{"formula": "Cu2BiSbS2Cl4", "sg": "Amm2", "xc": "GGA-PBEsol", "V/N [Å³ per atom]": 20.9}
{"formula": "Pd3Ni3Ag2AuGa6", "sg": "R3", "xc": "r²SCAN", "V/N [Å³ per atom]": 15.5}
{"formula": "Cd2Zn3SSe4", "sg": "R3m", "xc": "r²SCAN", "ΔHf [eV per atom]": -0.80}
{"formula": "LaSb2O4Cl", "sg": "P4/mmm", "xc": "MACE-MPA-0 (machine-learned potential)", "remark": "without LO-TO splitting", "highest optical phonon frequency at Γ [cm^-1]": 513}
{"formula": "SrPd2SnP", "sg": "I4mm", "xc": "r²SCAN", "electronic DOS in a window of about ±0.2 eV centered on the Fermi energy [states/eV per atom]": 0.421}
{"formula": "Mo3Pt5", "sg": "Pbam", "xc": "GGA-PBEsol", "V/N [Å³ per atom]": 15.0}
{"formula": "C6H12N2Te4", "sg": "P-1", "xc": "rVV10", "K0 [GPa]": 20}
{"formula": "TaB12", "sg": "Fm-3m", "xc": "HSE", "remark": "doubtful: it includes the strain energy of another functional's geometry", "ΔHf [eV per atom]": 0.01}
{"formula": "TaW2S6", "sg": "Cm", "xc": "LDA", "remark": "doubtful: it includes the strain energy of another functional's geometry", "ΔHf [eV per atom]": -1.10}
{"formula": "Cd3Zn3S2Te4", "sg": "Pm", "xc": "Stillinger-Weber (force field)", "min. optical phonon freq. at Γ (imag. as negative) [cm^-1]": 50.78}
{"formula": "Hf4CrC2N3", "sg": "I4mm", "xc": "HSEsol", "remark": "not the ground state", "calculated bandgap energy [eV]": 0.00}
{"formula": "Al7PSb6", "sg": "I-4m2", "xc": "PET-MAD-S 1.6+D3(BJ) (machine-learned potential)", "K0 [GPa]": 55}